{"compound": "Ga6Se3TeS2", "system": "two-dimensional (2D) nanosheet", "method": "PBE+D4", "remark": "doubtful: it includes the strain energy of another functional's geometry", "energy of mixing from Ga2SeS and Ga2SeTe as such sheets [meV/atom]": -10.12}